NbPd5Al (P4/mmm) by r2SCAN → absorptive part of the interband relative permittivity at 3 eV 24, absorptive part of the interband relative permittivity at 5 eV 6.4
cubic HfNi₅ (No. 216) by r2SCAN → absorptive part of the interband relative permittivity at 3 eV 12, absorptive part of the interband relative permittivity at 5 eV 9.7
orthorhombic Sr₂AgGa₃ (No. 69) by r2SCAN → absorptive part of the interband relative permittivity at 3 eV 6.7, absorptive part of the interband relative permittivity at 5 eV 5.2
monoclinic Y₆BiAs₃Se₂ (No. 12) by r²SCAN+rVV10 → absorptive part of the interband relative permittivity at 3 eV 8.8, absorptive part of the interband relative permittivity at 5 eV 8.8
monoclinic Ca₃Zn₄Al₂ (No. 12) by r2SCAN → absorptive part of the interband relative permittivity at 0.5 eV 79, absorptive part of the interband relative permittivity at 0.75 eV 44, absorptive part of the interband relative permittivity at 1 eV 31, absorptive part of the interband relative permittivity at 1.25 eV 26, absorptive part of the interband relative permittivity at 1.5 eV 27, absorptive part of the interband relative permittivity at 2 eV 16
KSrB12 (Fm-3m) by r2SCAN → absorptive part of the interband relative permittivity at 0.5 eV 13, absorptive part of the interband relative permittivity at 0.75 eV 11, absorptive part of the interband relative permittivity at 1 eV 3.7, absorptive part of the interband relative permittivity at 1.25 eV 1.8, absorptive part of the interband relative permittivity at 1.5 eV 1.0, absorptive part of the interband relative permittivity at 2 eV 0.21
PdPt3Al4 (R3) by r2SCAN → absorptive part of the interband relative permittivity at 0.5 eV 8.7, absorptive part of the interband relative permittivity at 0.75 eV 12, absorptive part of the interband relative permittivity at 1 eV 23, absorptive part of the interband relative permittivity at 1.25 eV 48, absorptive part of the interband relative permittivity at 1.5 eV 38, absorptive part of the interband relative permittivity at 2 eV 18
Ta2VIr (P42/mmc) by r2SCAN → absorptive part of the interband relative permittivity at 0.5 eV 89, absorptive part of the interband relative permittivity at 0.75 eV 69, absorptive part of the interband relative permittivity at 1 eV 57, absorptive part of the interband relative permittivity at 1.25 eV 38, absorptive part of the interband relative permittivity at 1.5 eV 40, absorptive part of the interband relative permittivity at 2 eV 40